Simulation summary

formula  space group  theory  reflectivity at 450 nm [%]  reflectivity at 550 nm [%]  reflectivity at 633 nm [%]  reflectivity at 650 nm [%]
orthorhombic ZrTa2Sn  Cmcm, #63  r²SCAN  48  51  52  53